Relaxed structures from a DFT study of As on Ga's site at the As core of the Frank partial of vacancy type in GaAs (F-43m)

They can include metastable forms and reference structures, such as a clean host or a free molecule. Learned potentials proposed many of the starting structures, and made any amorphous part.

The defect in the dipole's cell (As309Ga307), relaxed in r2SCAN:
616
Lattice="21.3215 -21.2769 -1.8854 20.0624 21.2769 1.9412 0 0 16.0337" pbc="T T T"
Ga 10.257 -3.7 -0.063
Ga 26.385 -11.085 0.036
As 26.333 -8.611 0.046
Ga 28.551 -7.576 0.029
Ga 7.858 -6.682 0.038
As 21.716 -5.314 0.05
As 28.51 -5.171 0.038
As 14.841 -4.955 0.045
Ga 24.02 -4.553 0.047
As 7.891 -4.221 0.024
Ga 3.336 -3.014 0.021
As 24.095 -2.115 0.038
Ga 29.526 -1.671 0.042
Ga 26.354 -1.216 0.027
Ga 12.64 -0.804 0.03
As 3.46 -0.545 0.023
As 19.112 -18.332 0.094
Ga 21.501 -17.582 0.094
As 21.615 -15.12 0.073
Ga 23.988 -14.361 0.061
Ga 16.962 -14.099 0.078
As 24.038 -11.892 0.057
As 17.025 -11.634 0.069
Ga 19.377 -10.952 0.067
Ga 12.441 -10.419 0.076
As 19.399 -8.499 0.059
As 12.455 -7.965 0.081
Ga 21.727 -7.763 0.057
Ga 14.821 -7.394 0.052
As 33.124 -7.261 0.065
Ga 35.331 -6.157 0.074
Ga 17.19 -4.333 0.051
Ga 30.55 -3.843 0.054
As 35.302 -3.659 0.065
Ga 37.659 -2.813 0.064
As 17.233 -1.908 0.059
Ga 19.551 -1.171 0.051
As 37.718 -0.326 0.051
As 12.683 1.527 0.756
As 11.45 4.818 1.829
As 9.771 10.35 1.933
Ga 27.524 -14.415 1.992
As 27.583 -11.853 2.031
Ga 29.746 -10.53 2.043
As 25.165 -5.328 2.05
As 11.318 -4.508 2.049
Ga 27.411 -4.366 2.046
As 4.483 -3.877 2.034
Ga 6.868 -3.233 2.042
As 20.678 -2.019 2.048
As 27.715 -1.934 2.043
Ga 22.989 -1.255 2.046
Ga 16.067 -1.069 2.04
As 7.113 -0.744 2.04
As 34.068 -0.274 2.047
Ga 4.738 0.214 2.014
Ga 31.869 1.01 2.033
As 22.969 1.175 2.036
As 16.215 1.331 2.038
Ga 25.279 1.954 2.032
Ga 18.495 2.11 2.031
As 4.874 2.678 1.992
Ga 7.238 3.425 1.997
As 32.156 3.488 2.023
Ga 34.544 4.041 2.026
As 25.282 4.36 2.021
As 18.481 4.538 2.006
Ga 27.633 4.923 2.019
Ga 13.89 5.321 1.993
Ga 20.785 5.304 2.01
As 7.444 5.866 1.991
As 34.664 6.524 2.013
As 27.721 7.353 2.006
As 14.078 7.725 2.018
As 20.828 7.741 1.996
Ga 30.103 7.854 2.009
Ga 23.147 8.47 1.999
Ga 16.328 8.617 1.998
As 30.133 10.308 1.999
As 23.185 10.909 1.987
As 16.329 11.059 1.982
Ga 11.866 11.595 1.969
Ga 25.526 11.579 1.99
Ga 18.629 11.874 1.982
As 25.556 14.021 1.977
As 18.643 14.328 1.969
Ga 20.977 15.089 1.972
As 21.031 17.544 1.96
As 22.673 -18.42 2.106
Ga 17.945 -17.48 2.097
As 25.145 -15.178 2.073
As 18.083 -15.004 2.082
Ga 20.452 -14.279 2.079
As 20.52 -11.815 2.069
As 13.565 -11.341 2.07
Ga 22.869 -11.062 2.06
Ga 15.92 -10.72 2.073
As 22.873 -8.598 2.059
As 15.937 -8.266 2.067
As 29.774 -8.071 2.061
Ga 25.189 -7.787 2.051
As 8.962 -7.591 2.052
Ga 18.287 -7.626 2.064
Ga 11.311 -6.992 2.055
Ga 31.903 -6.699 2.08
As 18.298 -5.185 2.058
Ga 20.616 -4.459 2.056
As 31.882 -4.197 2.068
Ga 13.722 -4.133 2.062
Ga 34.061 -2.889 2.066
As 13.688 -1.727 2.062
Ga 38.954 0.468 2.056
As 9.361 7.929 2.075
As 12.618 1.646 3.255
As 10.781 7.035 3.847
Ga 14.97 2.171 3.937
Ga 10.871 3.474 3.935
As 19.965 20.873 3.949
Ga 26.363 -11.081 4.038
As 12.459 -7.95 4.037
Ga 3.339 -2.995 4.037
As 17.226 -1.894 4.034
Ga 29.522 -1.67 4.029
Ga 19.545 -1.163 4.036
As 3.472 -0.522 4.018
Ga 1.15 0.386 3.999
As 30.53 0.518 4.043
Ga 35.361 0.537 4.044
As 26.381 1.156 4.048
Ga 21.835 2.018 4.036
As 8.494 2.6 3.997
As 35.622 3.063 4.035
Ga 3.741 3.623 3.986
As 28.726 4.121 4.043
As 21.88 4.452 4.022
Ga 31.118 4.481 4.04
As 15.065 4.563 3.982
Ga 24.194 5.19 4.037
Ga 17.356 5.372 3.999
As 31.216 6.936 4.019
Ga 33.585 7.478 4.022
As 24.26 7.617 4.004
As 17.434 7.801 4.004
Ga 26.604 8.263 3.99
Ga 12.796 8.412 3.959
Ga 19.733 8.588 4.009
As 26.645 10.694 3.989
As 12.949 10.836 3.987
As 19.757 11.035 3.991
Ga 29.021 11.229 4
Ga 15.18 11.835 3.994
Ga 22.08 11.784 3.992
As 22.117 14.237 3.98
As 15.172 14.306 3.968
Ga 24.468 14.935 3.986
Ga 17.486 15.154 3.973
As 17.509 17.619 3.958
Ga 19.874 18.399 3.962
As 19.109 -18.336 4.106
Ga 21.497 -17.583 4.109
As 21.603 -15.121 4.09
Ga 23.967 -14.358 4.078
Ga 16.966 -14.104 4.086
As 24.024 -11.891 4.067
As 17.031 -11.638 4.075
Ga 19.385 -10.955 4.077
Ga 12.449 -10.405 4.058
As 26.325 -8.606 4.059
As 19.404 -8.502 4.068
Ga 21.734 -7.768 4.066
Ga 28.532 -7.55 4.073
Ga 14.823 -7.38 4.077
As 33.08 -7.381 4.085
Ga 7.864 -6.667 4.06
Ga 35.289 -6.216 4.082
As 21.722 -5.318 4.06
As 28.499 -5.153 4.063
As 14.839 -4.938 4.081
Ga 24.028 -4.562 4.06
Ga 17.188 -4.32 4.058
As 7.9 -4.199 4.062
Ga 30.547 -3.839 4.075
As 35.283 -3.697 4.067
Ga 37.642 -2.83 4.073
As 24.096 -2.122 4.055
Ga 26.355 -1.225 4.057
Ga 12.639 -0.697 4.056
As 37.709 -0.336 4.057
Ga 8.237 0.094 4.126
As 19.527 1.27 4.063
Ga 10.263 -3.662 4.15
As 10.33 -1.234 4.781
Ga 28.599 1.833 4.801
Ga 9.514 7.594 5.839
As 7.381 6.189 5.936
As 13.966 7.608 5.948
As 9.565 10.082 5.949
As 4.47 -3.874 6.042
Ga 16.174 -1.007 6.044
Ga 4.66 0.331 6.02
Ga 31.928 0.887 6.044
As 22.921 1.165 6.039
Ga 25.201 1.918 6.037
Ga 18.342 2.129 6.039
As 4.953 2.814 5.99
As 32.155 3.422 6.032
Ga 7.376 3.633 5.994
Ga 34.531 4.031 6.038
As 25.317 4.345 6.025
As 18.45 4.553 6.026
Ga 27.654 5.059 6.024
Ga 13.845 5.169 5.996
Ga 20.766 5.294 6.023
As 34.666 6.515 6.028
As 27.707 7.453 6.014
As 20.847 7.734 6.008
Ga 30.107 7.874 6.016
Ga 23.161 8.474 6.01
Ga 16.236 8.552 5.991
As 30.143 10.324 6.007
As 23.193 10.913 5.997
As 16.31 11.012 5.994
Ga 11.698 11.414 5.973
Ga 25.538 11.567 6
Ga 18.612 11.854 5.995
As 25.567 14.017 5.992
As 18.636 14.315 5.979
Ga 20.973 15.087 5.981
As 21.034 17.546 5.968
As 22.693 -18.41 6.114
Ga 17.944 -17.48 6.107
As 25.151 -15.157 6.094
As 18.086 -15.002 6.096
Ga 20.455 -14.277 6.099
Ga 27.505 -14.317 6.068
As 20.526 -11.814 6.085
As 27.526 -11.804 6.082
As 13.556 -11.32 6.075
Ga 22.877 -11.061 6.083
Ga 15.921 -10.734 6.078
Ga 29.708 -10.565 6.078
As 22.875 -8.599 6.076
As 15.941 -8.287 6.068
As 29.776 -8.101 6.078
Ga 25.193 -7.795 6.075
As 8.983 -7.596 6.058
Ga 18.286 -7.627 6.07
Ga 11.366 -7.106 6.066
Ga 31.897 -6.717 6.087
As 25.168 -5.334 6.068
As 18.293 -5.187 6.061
As 11.406 -4.674 6.06
Ga 20.61 -4.463 6.06
Ga 27.414 -4.371 6.081
As 31.885 -4.21 6.079
Ga 13.728 -3.984 6.061
Ga 6.831 -3.185 6.053
Ga 34.072 -2.914 6.074
As 20.645 -2.024 6.052
As 27.731 -1.939 6.066
As 13.82 -1.519 6.062
Ga 22.961 -1.265 6.052
As 6.914 -0.653 6.063
As 34.126 -0.31 6.056
Ga 38.956 0.462 6.065
As 15.993 1.4 6.055
As 11.983 3.593 6.12
As 10.365 -1.202 7.312
Ga 28.599 1.832 7.274
As 10.668 6.963 7.848
Ga 8.323 0.205 7.933
As 14.84 -4.944 8.04
As 7.913 -4.196 8.032
Ga 10.27 -3.634 7.96
Ga 3.351 -2.969 8.041
Ga 26.346 -1.216 8.046
As 3.492 -0.484 8.047
Ga 1.158 0.396 8.032
As 30.526 0.516 8.042
As 26.379 1.164 8.032
As 19.529 1.271 8.017
Ga 21.835 2.018 8.038
As 8.584 2.818 8.005
As 35.623 3.059 8.043
Ga 3.77 3.644 7.996
As 28.726 4.126 8.01
Ga 10.679 4.442 8.023
As 21.88 4.452 8.027
Ga 31.119 4.482 8.018
As 15.05 4.551 8.044
Ga 24.194 5.19 8.011
Ga 17.338 5.366 8.044
As 31.217 6.937 8.018
Ga 33.581 7.492 8.024
As 24.26 7.617 8.019
As 17.423 7.796 7.992
Ga 12.815 8.26 7.961
Ga 26.605 8.261 8.037
Ga 19.724 8.586 8
As 12.886 10.721 7.966
As 26.646 10.692 8.015
As 19.76 11.033 7.997
Ga 29.02 11.227 8.01
Ga 15.123 11.791 7.98
Ga 22.082 11.785 7.999
As 22.117 14.238 7.987
As 15.15 14.274 7.973
Ga 24.467 14.937 7.99
Ga 17.47 15.14 7.977
As 17.504 17.611 7.965
Ga 19.875 18.401 7.97
As 19.985 20.878 7.96
As 19.116 -18.333 8.111
Ga 21.507 -17.578 8.115
As 21.623 -15.116 8.108
Ga 23.996 -14.352 8.118
Ga 16.965 -14.099 8.097
As 24.028 -11.887 8.104
As 17.032 -11.634 8.086
Ga 26.364 -11.074 8.121
Ga 19.386 -10.952 8.087
Ga 12.444 -10.414 8.089
As 26.33 -8.606 8.094
As 19.402 -8.499 8.076
As 12.458 -7.958 8.093
Ga 21.731 -7.766 8.078
Ga 28.558 -7.593 8.109
Ga 14.822 -7.385 8.057
As 33.079 -7.412 8.084
Ga 7.87 -6.665 8.052
Ga 35.281 -6.232 8.091
As 21.717 -5.316 8.067
As 28.513 -5.184 8.088
Ga 24.022 -4.561 8.069
Ga 17.186 -4.316 8.061
Ga 30.549 -3.849 8.087
As 35.282 -3.709 8.082
Ga 37.639 -2.837 8.082
As 24.091 -2.12 8.055
As 17.219 -1.889 8.067
Ga 29.524 -1.676 8.066
Ga 19.539 -1.163 8.063
Ga 12.68 -0.602 8.064
As 37.707 -0.342 8.071
Ga 35.36 0.532 8.068
Ga 14.913 2.146 8.169
As 12.557 1.736 8.823
Ga 9.455 7.594 9.846
As 4.5 -3.861 10.04
Ga 6.885 -3.201 10.03
As 13.693 -1.729 10.038
As 7.16 -0.692 10
Ga 4.805 0.295 10.024
Ga 31.869 1.007 10.049
As 22.966 1.177 10.044
As 16.224 1.342 10.048
Ga 25.275 1.957 10.045
Ga 18.498 2.111 10.048
As 4.964 2.795 10.014
As 32.156 3.486 10.038
Ga 7.363 3.58 9.997
Ga 34.543 4.04 10.042
As 25.281 4.363 10.032
As 18.479 4.541 10.04
Ga 27.632 4.922 10.033
Ga 20.782 5.306 10.034
As 7.378 6.154 9.969
As 34.666 6.523 10.03
As 27.724 7.353 10.023
As 14.058 7.702 9.975
As 20.825 7.743 10.017
Ga 30.106 7.853 10.025
Ga 23.145 8.473 10.019
Ga 16.312 8.61 9.99
As 9.555 10.059 9.978
As 30.137 10.307 10.014
As 23.194 10.914 10.005
As 16.315 11.051 9.985
Ga 11.705 11.373 9.969
Ga 25.535 11.586 10.008
Ga 18.62 11.874 9.992
As 25.569 14.031 9.994
As 18.644 14.33 9.982
Ga 20.983 15.101 9.987
As 21.045 17.56 9.977
As 22.693 -18.414 10.121
Ga 17.944 -17.48 10.111
As 25.2 -15.172 10.128
As 18.084 -15.003 10.102
Ga 20.454 -14.278 10.107
Ga 27.585 -14.35 10.13
As 20.52 -11.814 10.097
As 27.591 -11.836 10.134
As 13.565 -11.342 10.082
Ga 22.869 -11.059 10.107
Ga 15.92 -10.718 10.084
As 22.87 -8.597 10.088
As 15.936 -8.265 10.073
As 29.809 -8.181 10.109
Ga 25.187 -7.791 10.097
As 8.967 -7.593 10.061
Ga 18.285 -7.623 10.076
Ga 11.314 -6.987 10.066
Ga 31.901 -6.75 10.095
As 25.161 -5.331 10.078
As 18.294 -5.181 10.066
As 11.324 -4.502 10.057
Ga 20.612 -4.456 10.068
Ga 27.404 -4.36 10.074
As 31.893 -4.237 10.08
Ga 13.729 -4.128 10.055
Ga 34.058 -2.907 10.079
As 20.671 -2.016 10.057
As 27.706 -1.929 10.062
Ga 22.981 -1.252 10.058
Ga 16.064 -1.058 10.065
As 34.064 -0.284 10.063
Ga 38.952 0.466 10.069
Ga 13.951 5.304 10.076
Ga 29.84 -10.676 10.221
As 11.535 4.808 10.428
As 12.73 1.492 11.332
As 10.831 6.875 11.727
As 12.459 -7.958 12.046
Ga 3.345 -2.99 12.034
As 17.23 -1.902 12.048
Ga 29.523 -1.673 12.032
As 3.484 -0.511 11.993
Ga 1.159 0.391 12.007
Ga 15.021 2.154 11.979
As 8.524 2.527 12.001
Ga 10.978 3.06 12.038
As 35.621 3.062 12.05
Ga 3.772 3.627 12.019
As 21.891 4.451 12.037
Ga 17.371 5.368 12.049
As 31.216 6.935 12.035
Ga 33.584 7.477 12.035
As 24.261 7.618 12.021
As 17.4 7.8 12.022
Ga 12.857 8.338 11.967
Ga 26.606 8.263 12.005
Ga 19.711 8.587 12.024
As 26.648 10.693 12.004
As 12.894 10.776 11.992
As 19.755 11.035 11.999
Ga 29.024 11.227 12.013
Ga 15.136 11.802 11.985
Ga 22.081 11.787 12.004
As 22.123 14.243 11.992
As 15.159 14.279 11.979
Ga 24.476 14.945 11.997
Ga 17.475 15.142 11.983
As 17.505 17.61 11.972
Ga 19.872 18.4 11.975
As 19.965 20.877 11.962
As 19.112 -18.333 12.116
Ga 21.501 -17.584 12.121
As 21.619 -15.122 12.111
Ga 23.994 -14.364 12.122
Ga 16.96 -14.102 12.101
As 24.035 -11.895 12.111
As 17.023 -11.636 12.091
Ga 26.384 -11.103 12.138
Ga 19.375 -10.952 12.095
Ga 12.448 -10.41 12.07
As 26.335 -8.62 12.098
As 19.396 -8.499 12.083
Ga 21.724 -7.763 12.086
Ga 28.548 -7.569 12.081
Ga 14.823 -7.387 12.085
As 33.103 -7.391 12.094
Ga 7.86 -6.678 12.064
Ga 35.298 -6.218 12.096
As 21.713 -5.313 12.075
As 28.505 -5.167 12.074
As 14.842 -4.95 12.078
Ga 24.017 -4.553 12.076
Ga 17.189 -4.326 12.072
As 7.896 -4.212 12.054
Ga 30.548 -3.844 12.072
As 35.289 -3.699 12.081
Ga 37.645 -2.83 12.087
As 24.089 -2.115 12.068
Ga 19.548 -1.167 12.054
Ga 26.348 -1.217 12.071
Ga 12.662 -0.813 12.08
As 37.71 -0.336 12.072
Ga 8.22 0.039 12.125
As 30.529 0.516 12.058
Ga 35.36 0.535 12.056
As 26.378 1.162 12.061
As 19.541 1.265 12.074
Ga 21.845 2.018 12.051
As 28.726 4.12 12.058
As 15.079 4.549 12.074
Ga 31.118 4.481 12.054
Ga 24.202 5.191 12.053
Ga 10.262 -3.694 12.163
As 10.328 -1.276 12.799
Ga 28.599 1.832 12.815
Ga 29.872 -10.636 13.99
As 4.448 -3.903 14.046
As 6.875 -0.747 14.038
Ga 4.627 0.26 14.035
As 4.934 2.724 14.019
Ga 7.357 3.424 14.025
As 32.153 3.423 14.047
As 25.322 4.345 14.042
As 18.484 4.543 14.049
Ga 27.657 5.059 14.04
Ga 20.792 5.295 14.042
As 7.444 5.919 14.007
Ga 9.931 6.199 14.035
As 34.661 6.516 14.043
As 27.707 7.453 14.03
As 13.931 7.644 14.033
As 20.839 7.734 14.02
Ga 30.107 7.873 14.032
Ga 23.156 8.473 14.023
Ga 16.225 8.566 14.022
As 9.828 9.777 13.995
As 30.142 10.323 14.022
As 23.188 10.911 14.011
As 16.304 11.022 13.991
Ga 11.666 11.405 13.995
Ga 25.535 11.561 14.013
Ga 18.61 11.856 13.998
As 25.563 14.01 14.002
As 18.637 14.316 13.989
Ga 20.975 15.088 13.991
As 21.039 17.549 13.978
As 22.682 -18.423 14.125
Ga 17.944 -17.48 14.12
As 25.208 -15.191 14.107
As 18.08 -15.002 14.108
Ga 20.448 -14.279 14.107
As 27.647 -11.89 14.109
As 20.515 -11.814 14.099
As 13.552 -11.321 14.092
Ga 22.862 -11.058 14.1
Ga 15.915 -10.732 14.095
As 22.869 -8.594 14.089
As 15.935 -8.285 14.087
As 29.806 -8.144 14.064
Ga 25.185 -7.782 14.085
As 8.975 -7.602 14.072
Ga 18.281 -7.63 14.087
Ga 11.362 -7.133 14.078
Ga 31.899 -6.71 14.076
As 25.162 -5.323 14.078
As 18.29 -5.191 14.078
As 11.409 -4.711 14.07
Ga 20.607 -4.463 14.079
Ga 27.409 -4.359 14.074
As 31.886 -4.201 14.08
Ga 13.74 -4.048 14.079
Ga 6.812 -3.251 14.052
Ga 34.076 -2.908 14.082
As 20.648 -2.026 14.07
As 27.732 -1.93 14.067
As 13.842 -1.599 14.079
Ga 22.963 -1.262 14.069
Ga 16.19 -1.044 14.072
As 34.127 -0.306 14.07
Ga 38.962 0.467 14.074
Ga 31.929 0.888 14.059
As 22.925 1.166 14.057
As 16.041 1.365 14.07
Ga 25.204 1.919 14.055
Ga 18.382 2.118 14.06
Ga 34.529 4.031 14.052
As 11.507 4.234 14.088
Ga 13.827 5.216 14.05
Ga 27.628 -14.455 14.185
As 10.318 -1.285 15.324
Ga 28.599 1.835 15.289
Ga 8.207 0.014 15.963
Ga 1.148 0.383 16.046
As 19.542 1.261 16.045
Ga 3.758 3.607 16.017
As 28.726 4.128 16.028
As 21.895 4.449 16.047
Ga 31.118 4.483 16.036
As 15.052 4.559 16.042
Ga 24.205 5.188 16.03
Ga 17.354 5.369 16.039
As 31.215 6.938 16.036
Ga 33.578 7.492 16.041
As 24.259 7.615 16.032
As 17.414 7.799 16.015
Ga 19.72 8.583 16.015
As 26.64 10.688 16.03
As 12.942 10.823 15.987
As 19.748 11.029 16.008
Ga 29.014 11.223 16.025
Ga 15.176 11.824 15.999
Ga 22.072 11.775 16.012
As 22.104 14.226 16.001
As 15.174 14.302 15.991
Ga 24.452 14.915 16
Ga 17.487 15.153 15.992
As 17.513 17.621 15.98
Ga 19.882 18.403 15.981
As 19.989 20.878 15.966
As 30.527 0.52 16.057
Ga 35.364 0.535 16.083
As 26.381 1.163 16.05
Ga 21.846 2.015 16.061
As 8.493 2.488 16.058
As 35.622 3.061 16.057
Ga 26.603 8.259 16.051
Ga 12.851 8.387 16.089
Ga 15.005 2.166 16.153
Ga 10.92 3.144 16.156
As 10.796 6.936 16.361
